r2SCAN molecular dynamics run on initially bare Cu(110), then modified (added Br: 8.4 per nm²), recoil ejection of Br from the surface, kick along the outward normal to the Br atom, which has 5 Br-Cu bonds to the surface and lies 0.16 Å below the highest atom, 0.72 nm² cell at 0 K, one trajectory after a recoil of 3.157 eV (remark: may be off, as the trajectory didn't conserve energy well) finished: site-projected magnetic moment of the Br (atomic spheres) at 21.55 fs = 0.00 μB, site-projected magnetic moment of the Br (atomic spheres) at 39.99 fs = 0.00 μB, site-projected magnetic moment of the Br (atomic spheres) at 65.42 fs = 0.00 μB, site-projected magnetic moment of the Br (atomic spheres) at 95.85 fs = 0.00 μB, site-projected magnetic moment of the Br (atomic spheres) at 125.35 fs = 0.00 μB, site-projected magnetic moment of the Br (atomic spheres) at 167.2 fs = 0.00 μB